{"compound": "W₄O₂₄P₅", "space_group": "Cc", "method": "r2SCAN+U", "hole mass (along a) [m_e]": 16}
{"compound": "BiTlNa₂Br₆", "space_group": "R3", "method": "r2SCAN+rVV10", "hole mass (in the ab plane) [m_e]": 1.1, "hole mass (along c) [m_e]": 1.3}
{"compound": "Ag₃Rb₂CsP₂", "space_group": "R3̄m", "method": "r2SCAN+rVV10", "hole mass (in the ab plane) [m_e]": 0.80, "hole mass (along c) [m_e]": 1.3}
{"compound": "SrV3O7", "space_group": "Pnma", "method": "r2SCAN+U", "hole mass (along c) [m_e]": 3.8, "hole mass (along b) [m_e]": 44}
{"compound": "C6H10FNO4", "space_group": "P-1", "method": "r2SCAN+rVV10", "hole mass (at 6° from a) [m_e]": 8.8, "hole mass (at 26° from [01−1]) [m_e]": 28, "hole mass (at 14° from [011]) [m_e]": 43}
{"compound": "Li₃NiCO₇P", "space_group": "P2₁/m", "method": "r2SCAN+U", "hole mass (along b) [m_e]": 7.5, "hole mass (at 16° from [101]) [m_e]": 44, "hole mass (at 13° from [10−1]) [m_e]": 49}
{"compound": "C₁₈H₁₂ClN₂O₂Rh", "space_group": "P1̄", "method": "r2SCAN+rVV10", "hole mass (at 14° from c) [m_e]": 11}
{"compound": "BaCrAsO6", "space_group": "P312", "method": "r2SCAN+U", "hole mass (in the ab plane) [m_e]": 4.7, "hole mass (along c) [m_e]": 6.9}